Computed values

r2SCAN+rVV10 run on bare TiN(100), reaction [C6H9]* + RuO4 → [C6H9]O2RuO2* at a full inhibitor layer of 1-hexyne (bound by BuCCH → C6H9* + ½ H2; 5.6 per nm²), less one molecule per cell,, 1.78 nm² cell (remark: an unconfirmed saddle; its electronic state is in doubt; other bonds change too) finished: shorter reacting C-O distance at the transition state = 1.86 angstrom, longer forming-or-breaking C-O distance at the TS = 3.21 angstrom
transition-state theory on optB88-vdW//r2SCAN+rVV10 run on clean W(110) surface, reaction [C8H17S]* + HfCl4 → Cl* + [C8H17S]HfCl3 at a full inhibitor layer of 1-octanethiol (bound by OctSH → C8H17S* + ½ H2; 6.1 per nm²), 10 Pa gas pressure, 1.48 nm² cell (remark: not checked against measurements; from a constrained structure, not a true saddle; the final products' energy is unknown; the top may be a constrained point on the way into the layer; with estimated vibrations) finished: log10 of the net rate per site in s⁻¹ at 150 °C, ignoring competing reactions = -63.8, log10 of the net rate per site in s⁻¹ at 250 °C, ignoring competing reactions = -51.8, log10 of the net rate per site in s⁻¹ at 350 °C, ignoring competing reactions = -43.7
transition-state theory on optB88-vdW//r2SCAN+rVV10 run on Ge(100) (2×1) reconstructed surface with every dimer atom capped by one H, aniline adsorbed, simulation cell cross-section 1.28 nm² (remark: not checked against measurements) finished: log10 k_des (k_des in s⁻¹) for desorption of the intact molecule at 150 °C = 11.6, log10 k_des (k_des in s⁻¹) for desorption of the intact molecule at 250 °C = 12.5, log10 k_des (k_des in s⁻¹) for desorption of the intact molecule at 350 °C = 13.0
transition-state theory on HSE06-D3(BJ)//r2SCAN+rVV10 run on amorphous WO3 with 4.1 OH per nm² (a model of tungsten's native oxide), reaction [C2H5O]* + MoCl5 → Cl* + [C2H5O]MoCl4 at a full inhibitor layer of ethanol (bound by EtOH + OH* → C2H5O* + H2O; 3.4 per nm²), less one molecule per cell,, 1.46 nm² cell, gas at 10 Pa (remark: not checked against measurements; a higher saddle may lie on the way; a lower path may exist; an unconfirmed saddle; one patch of a glass that a learned potential made; with estimated vibrations) finished: log10 of the net rate per site in s⁻¹ at 250 °C, ignoring competing reactions = -11.1, log10 of the net rate per site in s⁻¹ at 400 °C, ignoring competing reactions = -8.8, log10 of the net rate per site in s⁻¹ at 550 °C, ignoring competing reactions = -7.3